{"formula": "Hf2PtNiSn2", "sg": "R3m", "xc": "MACE-MPA-0 (machine-learned potential)", "c44 [GPa]": 62.07}
{"formula": "CsKHCl", "sg": "P4mm, no. 99", "xc": "optB88-vdW", "c44 [GPa]": -0.01}